Crystal & Case & Method & Remark & Result \\
\hline
amorphous Si₃N₄ surface terminated with 4.3 NH₂ and 4.3 NH groups per nm² & band of the torsion of NH2 bonded to Si (mixed with the wag of NH2 bonded to Si; one mode per cell) at the reacting site after the step N-H* + HfCl4 → N-HfCl3* + HCl, in-plane cell area of 1.2 nm² & rev-vdW-DF2 & not checked against measurements; one small patch, and a learned potential made the glass; the product may have lower forms; less sure, as it couples to atoms that were held & IR intensity per cell with the field normal to the surface 0.4 km/mol \\
α-cristobalite SiO₂(101) with a single-silanol density of 4.9 nm⁻² & band of the symmetric N-C stretch of CH3 bonded to N (one mode per cell) at the reacting site after the step O-H* + SiMe2(NMe2)2 → O-SiMe2(NMe2)* + HNMe2, in-plane cell area of 1.6 nm² & r2SCAN+rVV10 & not checked against measurements; the product may have lower forms & IR intensity per cell with the field normal to the surface 12 km/mol \\
clean Rh(111) surface & band of the antisymmetric Rh-O stretch of O bonded to C and three Rh (mixed with the skeletal bend at Rh bonded to O and 9 Rh; the higher in wavenumber of 2 such; one mode per cell) at the reacting site before the step OMe* + H* → MeOH (earlier: MeOH dissociates at a bond to H), in-plane cell area of 1.0 nm² & rev-vdW-DF2 & not checked against measurements & IR intensity per cell with the field normal to the surface 0.1 km/mol \\
O/Mo(110) (2×1), 0.5 ML in threefold hollow sites & band of the N-N stretch of NH2 bonded to Mo and N (mixed with the wag of NH2 bonded to Mo and N; one mode per cell) at the reacting site after the step N2H4 → NHNH2* + H* (N2H4 dissociates at a bond to H), in-plane cell area of 1.1 nm² & r2SCAN+rVV10 & not checked against measurements; the product may have lower forms & IR intensity per cell with the field normal to the surface 11 km/mol \\
amorphous InGaZnO₄ surface model (OH coverage = 6.9 nm⁻²) & band of the umbrella of CH3 bonded to Al (one mode per cell) at the reacting site after the step O-H* + O-AlMe2* → (O)2AlMe* + CH4 (earlier: AlMe3 monomer binds at O-H and loses Me as CH4), in-plane cell area of 1.2 nm² & DFT (PBEsol) & not checked against measurements; one small patch, and a learned potential made the glass; another conformer than in r2SCAN+rVV10; the product may have lower forms; rough, from few k-points & integrated IR absorption intensity per cell, summed over both in-plane polarisations 15 km/mol \\
H/Si(001)-(2×1) (fully covered apart from the reacting sites) & band of the bend of GeH bonded to Ge and two Si (2 modes per cell) at the reacting site after the step GeH4(g) → GeH3* + H* (at the two atoms of one dimer (bare Ge and bare Ge)), in-plane cell area of 2.4 nm² & rev-vdW-DF2 & not checked against measurements; the product may have lower forms & IR intensity per cell with the field normal to the surface 0.5 km/mol \\
bare Ru(0001) & band of the C-H stretch of CH3 bonded to Ru and Si (the higher in wavenumber of 2 such; 2 modes per cell) at the reacting site before the step SiMe3* → SiMe2* + Me* (earlier: SiMe3(NMe2) dissociates at its bond to NMe2), 1.0 nm² cell & DFT (PBEsol) & not checked against measurements & IR intensity per cell with the field normal to the surface 4.9 km/mol \\
clean Ir(111) surface & band of the umbrella of CH3 bonded to C (2 modes per cell) at the reacting site after the step ZnEt* → Zn* + Et* (earlier: ZnEt2 dissociates at its bond to Et), in-plane cell area of 1.0 nm² & rev-vdW-DF2 & not checked against measurements; the product may have lower forms & IR intensity per cell with the field normal to the surface 0.2 km/mol \\
hydroxylated α-Al₂O₃(0001) surface with 15.3 bridging OH groups per nm² & band of the O-H stretch of OH bonded to two Al (the lower in wavenumber of 2 such; one mode per cell) at the reacting site before the step O-H* + SiPh(OMe)3 → O-SiPh(OMe)2* + MeOH, in-plane cell area of 1.4 nm² & r2SCAN+rVV10 & not checked against measurements & IR intensity per cell with the field normal to the surface 7.1 km/mol \\
amorphous HfO2 with 6.7 OH per nm² & band of the bend of OH bonded to two Hf (the 2nd highest in wavenumber of 7 such; one mode per cell) at the reacting site after the step O-HfCl3* + H2O → O-HfCl2(OH)* + HCl (earlier: HfCl4 binds at O-H and loses Cl as HCl), 1.2 nm² cell & rev-vdW-DF2 & not checked against measurements; one small patch, and a learned potential made the glass; the product may have lower forms & IR intensity per cell with the field normal to the surface 0.1 km/mol \\
zincblende ZnS(110) surface with one H₂S adsorbed per surface Zn atom and 1/3 of the molecules dissociated to SH + H & band of the rock of SH2 bonded to Zn (mixed with the wag of SH2 bonded to Zn; 3 modes per cell) at the reacting site before the step S-H* + MoO2Cl2 → S-MoO2Cl* + HCl, in-plane cell area of 1.2 nm² & DFT (PBEsol) & not checked against measurements & IR intensity per cell with the field normal to the surface 2.9 km/mol \\
hydroxylated (1̄11) surface of monoclinic ZrO₂ with 4.5 bridging OH groups per nm² & band of the Hf-O stretch of O bonded to Hf and three Zr (mixed with the Zr-O stretch of O bonded to Hf and three Zr; Zr-O stretch of O bonded to Hf and Zr; one mode per cell) at the reacting site before the step O-H* + O-HfCl3* → (O)2HfCl2* + HCl (earlier: HfCl4 binds at O-H and loses Cl as HCl), in-plane cell area of 1.3 nm² & DFT (PBEsol) & not checked against measurements; less sure, as it couples to atoms that were held; rough, from few k-points & integrated IR absorption intensity per cell, summed over both in-plane polarisations 200 km/mol \\